DFT results

HgAsS2Br (P21/m, #11)
functional: r2SCAN+rVV10
Br quadrupolar coupling constant C_Q (absolute value): 298 MHz
frequency of the uppermost Br NQR line: 149 MHz

MnLaO4 (I41/amd, #141)
functional: r2SCAN+U
elastic constant C11: 180 GPa
elastic constant C12: 41.3 GPa
elastic constant C13: 80.4 GPa
elastic constant C33: 292 GPa
elastic constant C44: 35.8 GPa
elastic constant C66: 5.6 GPa